crystal  space group  case  theory  remark  result  lab value
In2Zn(101)  I4/mcm, no. 140  4.2 Å film  PBEsol  -  surface energy per unit area 0.6 J m⁻²  -
hausmannite (trimanganese tetraoxide)  -  S on the O site (S_{O}), 1 in 16  PBE  not the ground state  lattice parameter a 5.872 Å; cell length c 9.812 Å; doped-site bond distance d_avg, averaged over the 3 nearest neighbours 2.302 Å; atomic volume change ΔΩ/Ω0 3.855 %  -
molybdenum tetraboride  Immm, no. 71  -  PBEsol  -  lattice parameter a 2.941 Å; lattice parameter b 4.953 Å; cell length c 5.760 Å; ρ_calc 5.508 g/cm^3; average distance from each atom to its closest neighbor 1.860 Å; mean separation ⟨d⟩ between molybdenum and its 12 closest neighbors 2.272 Å  MoB4 (hexagonal): density 6.18 g/cm³ (theoretical density)
Si2CGe  P-4m2  Ga substituting for Si, 6.25% Ga  revPBE  -  DOS within ~0.4 eV of EF 0.158 states/eV per atom  -
Al2B6Fe  R-3m, no. 166  Ge on the Al site (Ge_{Al}), 6.25% Ge  LDA  -  DOS within ~0.4 eV of EF 0.252 states/eV per atom; spin polarization ratio near the Fermi energy 20.67 %; net μ_spin per cell 14.67 μB; largest local magnetic moment (spin contribution) 1.678 μB  -
monoclinic sodium hydroxide(010)  -  10.1 Å film  HSE06  -  electron affinity 1.3 eV  -
Co3NiSi8  Pmmm  neutral Co vacancy (site 2 of 2), 24-atom cell  revPBE  -  DOS within ~0.4 eV of EF 0.259 states/eV per atom  -
RhCo3Ni4Al8  P4/mmm  Cd substituting for Al (site 1 of 4), 12.5% Cd  LDA  -  DOS within ~0.4 eV of EF 0.505 states/eV per atom  -
HfTaTe4  P2/m, no. 10  free-standing 2D crystal, 2 layers  LDA  -  DOS within ~0.2 eV of EF 0.527 states/eV per atom  -
AgAl(11-20)  R-3m, no. 166  10.2 Å film  PBEsol  -  DOS within ~0.2 eV of EF 0.405 states/eV per atom  -
Ti2PdZn  P4/mmm  (110) surface, 9.0 Å film  rev-vdW-DF2  doubtful: it includes the strain energy of another functional's geometry  surface energy per unit area 1.8 J m⁻²  -
V2MnFe  P4/mmm  (110) surface, 4.0 Å film  PBEsol  doubtful  average distance from each atom to its closest neighbor 2.286 Å; geometric slab thickness excluding atomic radii 1.956 Å; shortest interatomic distance d_min 2.284 Å  -
Cd4S2SeTe  Pm, no. 6  -  GLLB-SC  -  hole effective mass (harmonic mean over directions) 0.555 mₑ  -
Al2SeS  R3m  sheet, 2 layers  HSE06+D3(BJ)  doubtful  ionization potential (IP) 6.3 eV  -
Al4CuRh  I422, no. 97  Zn on the Al site (Zn_{Al}), 1 in 16  PBE  -  DOS within ~0.4 eV of EF 0.420 states/eV per atom  -
D022-TiGa3  I4/mmm  (100) surface, 7.5 Å film  PBEsol  -  electron work function 4.4 eV  -
AlGaN2(11-20)  R3m, no. 160  6.3 Å film  PBEsol  -  computed E_gap 2.0 eV  -
C2SiTi  P1, no. 1  neutral missing Si atom (v_{Si}) (site 2 of 4), 48-atom cell  HSE06  doubtful: the moment doesn't fit the electron count, so bands are partly filled on this k-mesh  computed largest eigenvalue gap in the neighborhood of the Fermi level 0.296 eV; computed electronic gap between occupied and empty levels 0.000 eV; net μ_spin per cell 1 μB; largest local magnetic moment (spin contribution) 0.387 μB  -
FeNi6(100)  C2/m, no. 12  8.2 Å film  PBEsol  -  net magnetic moment μ 1.0 μ_B/atom  -
FeGe2Ru3Zn2  I4mm, no. 107  -  PBEsol  -  DOS within ~0.4 eV of EF 0.807 states/eV per atom; spin polarization ratio near the Fermi energy -47.16 %; largest local magnetic moment (spin contribution) 2.058 μB  -
AsBeGeP  R3m, no. 160  neutral antisite As on the Ge sublattice (As_{Ge}), 28-atom cell, from the pure elements  PBEsol  -  formation energy E_f 1.0 eV  -
InGaS2  P63mc  sheet, 4 layers  r²SCAN+D3(BJ)  -  cleaving energy 0.3 J m⁻²  -
Al2NiRu  P4/mmm, no. 123  -  PBEsol  -  lattice parameter a 2.973 Å; cell length c 5.671 Å; ρ_calc 7.080 g/cm^3; average distance from each atom to its closest neighbor 2.535 Å; shortest interatomic distance d_min 2.534 Å  -
ZrTaC2  R-3m  neutral C vacancy, 28-atom cell, from the pure elements  SevenNet-0 (machine-learned potential)  -  formation energy E_f 1.3 eV  -
Ge3O8Si  C2/m, no. 12  neutral missing Si atom (v_{Si}), 48-atom cell, from the pure elements  PBEsol  -  formation energy E_f 14.9 eV  -
Sb2S3  R-3m  sheet, 2 layers  PBE+D3  -  electron affinity 5.2 eV  -
Ge6S5SeSn3Te3  P31m, no. 157  -  LDA  doubtful  hole effective mass (harmonic mean over directions) 0.364 mₑ  -
Ca3La3Pb2  R-3m  -  PBEsol  -  bulk elastic modulus 36 GPa  -
HfSiO4  I-4m2  -  HSE06@PBE  -  computed E_gap 5.8 eV  HfSiO4 (amorphous): band gap 6.0 eV
Mg2GeZnO4  P2/m  -  MACE-MPA-0 (machine-learned potential)  -  ΘD (elastic) 473.6 K  -
germanium diselenide  P-3m1, no. 164  free-standing 2D crystal, 1 layer  RPBE+D3  doubtful: so small a gap may close between the k-points  computed E_gap 0.0 eV  bulk GeSe2 (amorphous): optical gap 2.25 eV
CoCuMn2Sb2  R3m, no. 160  neutral missing Mn atom (v_{Mn}) (4-fold site), 24-atom cell, from the pure elements  SevenNet-0 (machine-learned potential)  -  formation energy E_f 0.0 eV  -